trigonal ordered Ge0.625Si0.375 [#156], +0.5% equibiaxial strain in (0001); LDA; energy relative to the unstrained cell 0.638 meV/atom; mean in-plane stress, positive in tension 0.990 GPa
Zn2Sn2P3As [C2], +1% biaxial strain in the (010) plane; GGA-PBEsol; lattice constant a 12.85 Å; lattice constant b 5.609 Å; lattice constant c 5.737 Å; density 4.810 g/cm³; mean distance to the nearest neighbour 2.419 Å; shortest distance from P to its first shell of neighbours 2.366 Å
trigonal Zn2CdMg3Se6 [#156]; HSE06@PBE; computed band gap 2.1 eV
tetragonal FeNaBr4 [#123]; SevenNet-l3i5 (machine-learned potential); volume 33 Å³ per atom